Computed values

Compound & Space group & System & Theory & Remark & Substitution energy [eV] \\
\hline
Y$_{2}$Cu$_{4}$AlGe$_{3}$ & C222 & point defect $\mathrm{Sb_{Ge}}$ (5-fold site), substituted fraction x = 1/9 & LDA & doubtful: it includes the strain energy of another functional's geometry & 0.3 \\
Ti$_{4}$TaV$_{3}$C$_{4}$ & R3m & point defect $\mathrm{Mg_{Ti}}$ (site 2 of 2), substituted fraction x = 1/8 & vdW-DF-C09 & doubtful: it includes the strain energy of another functional's geometry & 2.0 \\
β-HfMo$_{2}$O$_{8}$ & C2/c & point defect $\mathrm{Bi_{Hf}}$, substituted fraction x = 1/4 & LDA & doubtful: it includes the strain energy of another functional's geometry & 9.1 \\
SrNi$_{2}$Si$_{2}$N & I4/mmm & point defect $\mathrm{Ba_{Sr}}$, substituted fraction x = 1/5 & HSE06 & - & 0.5 \\
Sb$_{4}$STe$_{5}$ & Pm & point defect $\mathrm{As_{Te}}$ (site 2 of 5), substituted fraction x = 1/20 & r2SCAN & doubtful: it includes the strain energy of another functional's geometry & 0.6 \\
NaAg$_{3}$TiTe$_{4}$ & P$\bar{4}$3m & point defect $\mathrm{Mg_{Ag}}$, substituted fraction x = 1/12 & r2SCAN+rVV10 & - & -0.9 \\
tetragonal LaVO4 & I41/amd & In substituting for V, 1 in 6 & PBEsol & - & 9.2 \\
Cr3Si-type Ti$_{3}$Pt & - & point defect $\mathrm{Bi_{Ti}}$, substituted fraction x = 1/24 & OFR2 & doubtful: it includes the strain energy of another functional's geometry & 1.1 \\
URhAl & P$\bar{6}$2m & point defect $\mathrm{Ir_{Rh}}$ (next to 6 Al and 3 U), substituted fraction x = 1/9 & PBEsol & - & -0.2 \\
Bi$_{2}$CuO$_{4}$ & I4/mmm & point defect $\mathrm{In_{Cu}}$, substituted fraction x = 1/5 & PET-MAD-S 1.6 (machine-learned potential) & - & -1.0 \\
NaLiBa2H6 & P4/mmm & Ca substituting for Na, 1 in 4 & SevenNet-0 (machine-learned potential) & - & -0.9 \\
MgVI4 & R-3m & Li substituting for Mg, 1 in 4 & MACE-MPA-0+D3(BJ) (machine-learned potential) & - & 0.4 \\
Ti$_{3}$TaC$_{2}$ & P6$_{3}$/mmc & point defect $\mathrm{N_{C}}$, substituted fraction x = 1/16 & PBEsol & - & -2.4 \\
LaAuZn$_{2}$Ge & I4mm & point defect $\mathrm{Ag_{Au}}$, substituted fraction x = 1/5 & r2SCAN & - & 0.9 \\
FeSn2 & Fmmm & Mn substituting for Sn (site 2 of 2), 1 in 24 & r2SCAN & doubtful: it includes the strain energy of another functional's geometry & 0.2 \\
YB$_{4}$ & P4/mbm & point defect $\mathrm{Mo_{Y}}$, substituted fraction x = 1/8 & r2SCAN+SOC & - & 5.2 \\